Simulation summary

Calculations on tetragonal YGe2NbO8 (space group I-4, no. 82) with DFT-PBEsol yield a unit-cell edge length a of 4.863 Å, a c lattice constant of 10.68 Å, a crystallographic density Dx of 5.984 g/cm^3, a mean nearest-neighbor separation of 1.841 Å, a shortest O–X distance (X in the first shell) of 1.777 Å and a maximum distance from O to its first-shell neighbors of 1.789 Å.